Simulation summary

[DFT (r2SCAN)] triclinic SiGe5O12 (No. 1): mean clamped-ion dielectric constant = 2.855, orientationally averaged refractive index in the long-wavelength limit = 1.690